DFT results

Q: What does ωB97M-V//ωB97X-D3(BJ) give for the reactant complex of the gas-phase oxidative addition Mo(EtCp)2 + CH3CH2I → Mo(C2H5)(EtCp)2I (triplet) (remark: not checked against measurements)?
A: The enthalpy at 298 K relative to the separated reactants is -17.9 kJ/mol.

Task: estimate the DFT-LDA result for rutile-type TiO$_{2}$ with 1 Y and 1 V substituted on the Ti sublattice per 16-formula-unit cell (lowest-energy arrangement identified, zero stress, space group P1, ideal rutile cell setting with a ≤ b) (remark: the same calculation in PBEsol on the r2SCAN+rVV10 structure missed its lab check; the rutile cell can't hold a distortion that may lower it).
Answer: optical permittivity along a 7.20, optical permittivity along b 7.20 and optical permittivity along c 8.42

Task: estimate the r²SCAN-D4/SMD//B3LYP-D4 with 12 explicit outer waters result for the reaction [Bi(C$_{2}$H$_{6}$O$_{7}$P$_{2}$)(H$_{2}$O)$_{6}$]⁺ ⇌ [Bi(C$_{2}$H$_{5}$O$_{7}$P$_{2}$)(H$_{2}$O)$_{4}$] + 2 H$_{2}$O + H⁺ in aqueous solution (ligand, in any protonation state: 1-hydroxyethane-1,1-diphosphonate) (remark: the same calculation in ωB97M-V/SMD missed its lab check; the method's mean absolute error on like measurements is 2.6 log units).
Answer: pKa at 25 °C -0.4

Q: What does DFT (PBEsol) give for Mg/Hf co-substituted wurtzite Al$_{0.75}$Sc$_{0.25}$N with cation-site fractions of 2.08% Mg and 2.08% Hf (zero stress, one Al$_{34}$Sc$_{12}$HfMgN$_{48}$ SQS supercell, coherent switching path through the planar layered-hexagonal structure) (remark: the same calculation in r2SCAN+rVV10 missed its lab check; real films switch at far lower fields)?
A: The intrinsic coercive field from the path's steepest slope (forward) is 12.2 MV/cm and the intrinsic coercive field from the path's steepest slope (backward) is 11.4 MV/cm.

Task: estimate the DFT (r2SCAN) result for a nearest-neighbor V$_{O}$–Li$_{Be}$ pair in wurtzite beryllium oxide [P6$_{3}$mc] (in the q = +1 charge state).
Answer: Bader charge of O (mean over 3 atoms 2.2 Å from the defect's centre) -1.69 e, Bader charge of Be (mean over 2 atoms 2.5 Å from the defect's centre) 1.70 e, Bader charge of O (one atom 2.5 Å from the defect's centre) -1.73 e, Bader charge of Be (one atom 2.6 Å from the defect's centre) 1.71 e, Bader charge of Be (mean over 2 atoms 2.8 Å from the defect's centre) 1.72 e and Bader charge of O (mean over 2 atoms 2.8 Å from the defect's centre) -1.73 e

Task: estimate the LC-ωPBE-D3(BJ)/SMD//B3LYP-D4 result for the aqueous cleavage of the Si-N bond of SiF3-N(SiH3)2 (a cluster model of silicon nitride) by HF (2 further explicit waters, etchant at 1 mol/L, associative path) (remark: this method missed its lab check).
Answer: Gibbs energy of the reactant complex relative to the separated reactants (25 °C) 31.6 kJ/mol, Gibbs energy of the first transition state relative to the separated reactants (Si-F forms and H transfer, 25 °C) 35.1 kJ/mol, Gibbs energy of the first intermediate relative to the separated reactants (adduct, 25 °C) 14.9 kJ/mol, Gibbs energy of the second transition state relative to the separated reactants (2 H transfers, 25 °C) 27.1 kJ/mol, Gibbs energy of the second intermediate relative to the separated reactants (adduct, 25 °C) 3.5 kJ/mol and Gibbs energy of the third transition state relative to the separated reactants (Si-O forms, 25 °C) 17.5 kJ/mol

Q: What does rev-vdW-DF2 give for an ordered monolayer of the carboxylic acid C8H8O2 (R-COOH → RCOO* + H*, R = benzyl, H* on a surface anion) on adsorbate-free monoclinic HfO$_{2}$(001) surface (3.79 × 10¹⁴ molecules/cm², 2 per cell) (remark: this kind of calculation missed its lab check; includes a rearrangement of the surface)?
A: The monolayer thickness (from the uncoated surface's top atom to the molecules', not counting H) is 5.5 Å.

Q: What does r²SCAN+rVV10//rev-vdW-DF2 give for SiH4 adsorbed on Si-terminated tetragonal WSi2(112) precovered with 14.5 O per nm² (1.24 nm² cell) (remark: the same calculation in rev-vdW-DF2 missed its lab check on clean surfaces; the surface itself rearranges; the layer has a lower arrangement that the search missed; may include a further rebuilding of the surface)?
A: The adsorption energy (negative if bound) is -0.38 eV.